Computed values

* Mg2YAs2, (11-20) thin film, thickness ≈ 11 Å, indices referred to the ordered cell, Al substituted for the outermost Mg: r²SCAN density of electronic states g(E) within roughly 0.2 eV on either side of the Fermi level 0.221 states/eV per atom
* ordered K0.5Na0.5SrCl3 (R3, No. 146), Rb incorporated on the K sublattice, 1/4 substitution: AM05 substitutional energy 0.0 eV